Calculated properties

WC run on Au3Sc (Pmmn), (100) surface, 9.6 Å thin film finished: density of states within about 0.2 eV of the Fermi level = 0.487 states/eV per atom
DFT (r2SCAN) run on Ni8Pt2Fe5Mn (P1) finished: formation energy = -0.17 eV/atom
rMS-RPBEl run on Ni3CaSi2 (P6/mmm), Zr dopant on a Ca site (Zr_Ca), 1 out of 6 (remark: doubtful: it includes the strain energy of another functional's geometry) finished: substitution energy = -0.70 eV
DFT (PBEsol) run on Cs4Na2Li2Te3Se (Fmm2) finished: mean electron effective mass = 0.23 m_e